First-principles data

crystal; system; method; remark; result
amorphous In-Ga-Zn oxide (In:Ga:Zn = 1:1:4); "O atom (bonded to 1 Ga and 2 Zn; 1.73 Å from the defect) at interstitial H (charge -1; as a hydroxyl; nearest metals Zn at 2.5 Å, Zn at 2.5 Å, Zn at 2.5 Å, Zn at 2.6 Å and Zn at 3.1 Å)"; LAK on r2SCAN geometries; "such values missed their lab check; a learned potential made the glass; metals trap two of the electrons, and in HSE06 such forms are almost never as stable as charge +1"; ¹⁷O QCC (C_Q) 2.18 MHz
TiN(001)/amorphous HfO₂/TiN(001) with an excess of 5.2 O atoms nm⁻²; "O atom (bonded to 3 Hf at 2.04 to 2.18 Å; 2.5 Å from the defect's centre; 4.4 Å into the amorphous HfO2 from the electrode's outer plane) at interstitial O (4.3 Å into the amorphous HfO2 from the electrode's outer plane) in a stack"; PBEsol ΔSCF on r2SCAN geometries; "atoms' shifts narrowly missed their lab check; one small model of the interface; the stack has a lower, rebuilt form; includes a wider rearrangement of the stack; atoms move off their sites; the shift's zero is unsure by a few tenths of an eV"; "ΔEB(O 1s) relative to the mean EB 3 to 5.5 Å from the metal in amorphous HfO₂ without the defect -0.32 eV; initial-state O 1s binding-energy shift with respect to the mean peak position 3–5.5 Å from the metal in amorphous HfO₂ without the defect -0.32 eV; final-state relaxation contribution to the O 1s BE shift relative to the average for atoms 3 to 5.5 Å from the metal in pristine amorphous HfO₂ 0.00 eV"
the gas-phase dissociation Ru(acac)(cod)⁺ → Ru(cod) + acac⁺ (rearranged); acac: acetylacetonato, cod: 1,5-cyclooctadiene; ωB97M-V//ωB97X-D3(BJ); not checked against measurements; D(0 K) 6.06 eV
gallium arsenide; vacancy on the Ga sublattice, BTE-RTA, T = 300 K, q = -3, n_def = 1e20 cm⁻³, carrier-phonon scattering not included; PBEsol (partly with r2SCAN force constants) + T-matrix and Boltzmann transport; "the same calculation in r2SCAN missed its lab check on dopants that give free carriers; the defect's scattering is probably a little low; the change in the bonds probably reaches beyond the atoms calculated; from a small supercell, whose images affect the defect strongly; a lower structure may have been missed; this charge state may not be the stable one"; "frequency below which phonons contribute 50% of κL 1.0 THz; phonon mean free path ℓ at which the normalised accumulated κ is 50% 270 nm"